Calculated properties

TiVO3 (R-3) (start: r²SCAN) was studied in spin-polarised G0W0 from r²SCAN (with PBEsol+U's spin-orbit coupling added), where its fundamental gap from one-shot GW on top of r2SCAN with SOC included equals 0.89 eV, its CBM exchange splitting Δex (G₀W₀/r²SCAN + SOC) equals 0.00 eV and its energy of the lowest unoccupied d level above the conduction band minimum (G0W0 on r2SCAN, with SOC) equals 0.00 eV.
Within spin-polarised G0W0 from r²SCAN (with PBEsol+U's spin-orbit coupling added), perovskite calcium manganate (No. 62) (start: r²SCAN) is found to have a fundamental gap from one-shot GW on top of r2SCAN with SOC included of 2.27 eV, a CBM exchange splitting Δex (G₀W₀/r²SCAN + SOC) of 0.00 eV and an energy of the lowest unoccupied d level above the conduction band minimum (G0W0 on r2SCAN, with SOC) of 0.00 eV.